Computed values

According to HSE06, PbThN [P4/nmm] has a calculated band gap of 0.00 eV.